First-principles data

[r2SCAN meta-GGA] Sc₂PdZn (space group P4/mmm, No. 123): magnitude of e²qQ/h at the Pd site = 52.8 MHz, highest-frequency Pd NQR line = 15.8 MHz, electric field gradient (EFG) V_zz at zinc nuclei = -1.26 ×10²¹ V/m², (V_xx − V_yy)/V_zz at the Zn site = 0.00, magnitude of e²qQ/h at the Zn site = 3.72 MHz, highest-frequency Zn NQR line = 1.11 MHz
[r2SCAN meta-GGA] MgPt₂Al₅ (space group Immm, No. 71): bulk modulus = 99 GPa